Simulation summary

vacancy-compensated Mg-doped Pca2₁ HfO$_2$, Mg on 3.12% of cation sites and vacancies on 1.56% of O sites, epitaxially strained to the (001) plane of the polar phase at -1% biaxial strain, in its own lowest-energy orientation, single Hf$_{31}$MgO$_{63}$ SQS by PBEsol (remark: not checked against measurements) → energy relative to the polar orthorhombic Pca2_1 film 0.0 meV per formula unit
amorphous Ga2O3, O atom (bonded to 3 Ga; 3.66 Å from the defect) at interstitial H (charge -1; as a hydroxyl; nearest metals Ga at 2.4 Å, Ga at 2.5 Å, Ga at 2.5 Å, Ga at 2.6 Å and Ga at 2.7 Å) by r2SCAN (remark: such values missed their lab check; a learned potential made the glass; metals trap two of the electrons, and in HSE06 such forms are almost never as stable as charge +1; includes a lasting rearrangement of the glass) → ¹⁷O C_Q 6.15 MHz, EFG tensor asymmetry 0.34
BH$_2$OC(CH$_3$)(CHC(CH$_3$)(O)) on the (0001) surface of cobalt by detailed balance with unit sticking on rev-vdW-DF2 (remark: this method missed its lab check on binding energies) → log10 of the thermal desorption rate constant k$_{des}$ in s⁻¹ at 200 °C 1.0, log10 of the thermal desorption rate constant k$_{des}$ in s⁻¹ at 300 °C 4.2, log10 of the thermal desorption rate constant k$_{des}$ in s⁻¹ at 400 °C 6.4
one Sb atom on unsupported monolayer 1H-MoS$_2$ with a 21.8° tilt boundary of pentagon-heptagon pairs, Mo-Mo bonded, landing site, 120 atoms in the sheet supercell by r2SCAN+rVV10 (remark: the cell has a second, opposite boundary) → absolute HOMO level on the vacuum scale, atom side -5.34 eV, LUMO energy relative to the vacuum level on the atom's side -5.08 eV
amorphous In-Ga-Zn oxide (In:Ga:Zn = 5:1:3), Ga atom (with a share of the trapped electrons; neighbours O at 1.84, 1.91 and 1.92 Å; nearest metal In at 2.84 Å; 1.83 Å from the defect) at an O vacancy (charge 0; the missing O was bonded to 2 In, 1 Ga and 1 Zn; nearest metals Ga at 1.8 Å, In at 2.1 Å, In at 2.1 Å, Zn at 2.5 Å and Ga at 3.5 Å) by r2SCAN ΔSCF (remark: not checked against measurements; a learned potential made the glass) → Ga 2p binding energy relative to the average for gallium in the defect-free film -0.34 eV
PtAl$_2$ (Fm$\bar{3}$m), N at a vacancy trap on the Al sublattice by r2SCAN+rVV10 on rescaled r2SCAN geometries (remark: not checked against measurements; a lower, broken-up form of the interstitial isn't counted) → log10 of the vacancy-to-host-atom ratio at which half of the nitrogen is trapped at 100 °C -14.3, log10 of the vacancy-to-host-atom ratio at which half of the nitrogen is trapped at 400 °C -8.1, log10 of the vacancy-to-host-atom ratio at which half of the nitrogen is trapped at 800 °C -5.2
gas-phase dissociative electron attachment e⁻ + SnMe3(NEt2) → SnMe3⁻ + NEt2 by B2GP-PLYP-D3(BJ)//ωB97X-D3(BJ) (remark: not checked against measurements) → thermodynamic energy threshold E$_{thr}$ at 0 K 1.18 eV
wurtzite Al$_{0.75}$Sc$_{0.25}$N in which Zn replaces 18.8% of the cations and 6.25% of the N sites are left vacant for charge compensation, zero stress, one Al$_{27}$Sc$_{12}$Zn$_9$N$_{45}$ special quasirandom structure (SQS), single-domain by r2SCAN+rVV10 (remark: not checked against measurements) → elastic stiffness C$_{11}$ 259 GPa, elastic stiffness C$_{12}$ 129 GPa, elastic stiffness C$_{13}$ 111 GPa, elastic stiffness C$_{33}$ 184 GPa, elastic stiffness C$_{44}$ 80 GPa
capture of a free electron by vapor-phase MoCl(CO)$_4$ with dissociation to MoCl(CO)$_3$⁻ + CO by PBE0-D3(BJ)//ωB97X-D3(BJ) (remark: not checked against measurements) → thermodynamic energy threshold E$_{thr}$ at 0 K -2.32 eV
p(2×2) asymmetric-dimer reconstruction of clean Si(100), surface Si atom (bonded to 3 Si, and to Cl of the adsorbate; 0.3 Å below the adsorbate-free surface's top heavy atom) beside reacted SiMeCl3 (split into CH3Cl2Si (on Si) and Cl (on Si)), surface coverage 0.85 nm⁻² by HSE06 ΔSCF on r2SCAN+rVV10 geometries (remark: its lab check passed, but had no case like this; other products may be lower) → BE(Si 2p3/2) relative to E$_{vac}$ of the surface prior to adsorption (single-line experimental calibration) 105.18 eV, Si 2p3/2 binding energy shift relative to the substrate peak 0.89 eV
N dopant at the O site of amorphous Ga-Zn-O with cation ratio Ga:Zn = 1:1, E$_F$ at CBM, vs. ½N$_2$ and ½O$_2$, original O-site coordination: 1 Ga (1.80 Å) + 2 Zn (1.85, 1.96 Å) by DD-PBE0 (remark: a learned potential made the glass; not checked against measurements, and a related check on crystals missed; a single hole may be bound too weakly; one site in one model) → defect formation energy, q = 0 4.65 eV
one Co adatom on free-standing monolayer 1T-PtSe$_2$ with one Pt vacancy, landing site when arriving from above, periodic 47-atom sheet by HSE06+rVV10 on r2SCAN+rVV10 geometries (remark: the spin state depends on the k-mesh) → absolute HOMO level on the vacuum scale, atom side -4.99 eV, LUMO energy relative to the vacuum level on the atom's side -4.43 eV
4H-SiC (P63mc), Ge on Si's site next to O on C's site, 4H polytype, charge 0, C1 symmetry, atom: the defect's O, with 2 Si as neighbours by HSE06 at r2SCAN's lattice → highest local vibrational mode (LVM) frequency with only this atom allowed to move 807 cm-1
polar orthorhombic (Pca2_1) Hf$_{0.5}$Zr$_{0.5}$O$_2$, La on 12.5% of cation sites, Si on 6.25% of cation sites, compensating O vacancies on 3.12% of O sites, fully relaxed (zero stress), one Hf$_{13}$Zr$_{13}$La$_4$Si$_2$O$_{62}$ SQS realization, single ferroelectric domain, Voigt axes 1 ∥ long lattice vector and 3 ∥ P counted from fluorite by r2SCAN (remark: not checked against measurements; the polar phase is strongly distorted; functionals disagree widely) → piezoelectric coefficient d$_{33}$ 3.7 pm/V, thin-film piezoelectric coefficient d33,f along c, substrate-clamped 1.05 pm/V
La_Al substitutional defect at the 180° DW on (11$\bar{2}$0) in wz-AlN, armchair 180° wall, charge state 0, A = 107 Å² per defect, wall moved as a whole and held flat by HSE06 on r2SCAN+rVV10 geometries (remark: not checked against measurements) → barrier to the wall stepping through the defect in the more favourable direction 1.837 eV, energy barrier for the DW to step through the point defect, hard direction of motion 1.837 eV, overall energy barrier for the domain wall to pass the defect, easier direction 2.216 eV, largest overall uphill energy for the domain wall to get past the defect, harder of the two directions 2.217 eV, energy barrier for moving the defect-free domain wall over the same wall area 2.017 eV
single Ca atom on freestanding 1H-WS$_2$ monolayer with an S divacancy formed by removing the top and bottom S atoms of one column by rev-vdW-DF2 on r2SCAN+rVV10 geometries (remark: not checked against measurements) → penetration barrier through the sheet from the landing site 7.07 eV
HfCl4 adsorbed on GaN(0001), with H on three in four of the top Ga atoms, undissociated, 0.95 molecules/nm² by rev-vdW-DF2//r2SCAN+rVV10 (remark: not checked against measurements; the slab has an unscreened polarization field; a bond of the surface opens) → ΔE$_{ads}$ (negative means binding) -1.80 eV
cleavage of the Al–CH$_3$CH(CH$_2$)CH$_3$ bond in adsorbed Al(CH$_3$CH(CH$_2$)CH$_3$)Br$_2$, yielding AlBr$_2$* + CH$_3$CH(CH$_2$)CH$_3$*, on Al/Sc-terminated Al$_3$Sc(111) by harmonic transition-state theory on optB88-vdW//rev-vdW-DF2 (remark: the same calculation in rev-vdW-DF2 missed its lab check on barriers) → 200 °C forward rate constant, log10(k/s⁻¹) 0.8, 300 °C forward rate constant, log10(k/s⁻¹) 2.7, 400 °C forward rate constant, log10(k/s⁻¹) 4.1, log10 of the backward rate constant in site⁻¹ s⁻¹ at 300 °C and unit coverages 6.8, log10 of the fraction of gas-phase collisions with the surface that lead to reaction at 300 °C 0.0
Ar + Rh system (two neutral atoms in free space), lowest electronic state found, head-on collision, vs. center-of-mass energy by scalar-relativistic r2SCAN (remark: not checked against measurements) → minimum interatomic separation R$_{min}$ in a collision at 1 eV 2.034 Å, minimum interatomic separation R$_{min}$ in a collision at 3 eV 1.813 Å, minimum interatomic separation R$_{min}$ in a collision at 10 eV 1.561 Å, minimum interatomic separation R$_{min}$ in a collision at 30 eV 1.303 Å, minimum interatomic separation R$_{min}$ in a collision at 100 eV 1.025 Å, minimum interatomic separation R$_{min}$ in a collision at 300 eV 0.801 Å
B + Br system (two neutral atoms in free space), most stable electronic state found, E = 0 for the dissociated atoms by scalar-relativistic r2SCAN (remark: not checked against measurements) → pair potential V(r) at r = 0.9 Å 57.88 eV, pair potential V(r) at r = 1 Å 35.24 eV, pair potential V(r) at r = 1.1 Å 20.18 eV, pair potential V(r) at r = 1.2 Å 10.39 eV, pair potential V(r) at r = 1.3 Å 4.164 eV, pair potential V(r) at r = 1.4 Å 0.280 eV
CO$_2$ adsorbed on the (111) facet of CoSi$_2$ with Si as the terminating layer by RPBE//rev-vdW-DF2 (remark: the same calculation in rev-vdW-DF2 missed its lab check) → binding energy to the surface (negative if bound) 0.07 eV, ΔE$_{form}$ with H$_2$O, CH$_4$ and H$_2$ gases as the energy reference 2.09 eV
β-Si$_3$N$_4$(0001) with a mixed termination of 6.0 NH$_2$ nm⁻² and 6.0 NH nm⁻², etch step (*N)2(*NH)SiBr + H2O(g) → (*N)2SiBr(OH)···*NH2 (H2O adding across the Si-N back bond (to *NH)), supercell cross-section 1.50 nm² by HSE06-D3(BJ)//r2SCAN+rVV10 with a CCSD(T) cluster correction (remark: not checked against measurements; other bonds change too; the product isn't quite the equation's) → reaction energy from separated reactants to product -1.02 eV
low-density a-InGaZnO$_4$ model with ρ = 5.53 g·cm⁻³, Zn atom (neighbours O at 1.89, 1.99 and 2.00 Å; H at 1.63 Å; nearest metal Zn at 2.77 Å; 1.63 Å from the defect) at interstitial H (charge -1; as H on metal; nearest metals Zn at 1.6 Å, Zn at 1.7 Å, Zn at 2.5 Å, Zn at 2.9 Å and Zn at 3.1 Å) by LAK on r2SCAN geometries (remark: such values missed their lab check; a learned potential made the glass; usually not the lowest form at this charge; includes a lasting rearrangement of the glass) → ⁶⁷Zn quadrupolar coupling constant C_Q -14.6 MHz, EFG tensor asymmetry 0.64
Ag (Fm-3m), Al on Ag's site at the top of the slip by 1/6[11-2] on (111) by r2SCAN (remark: not checked against measurements) → ΔE$_{seg}$ (site adjacent to the fault plane, nearest position, negative = segregation favored) 0.006 eV, E$_{seg}$ at the most stable site near the fault, negative for binding 0.005 eV, Δγ per 1% of sites (dilute random solution estimate) 0.5 mJ/m²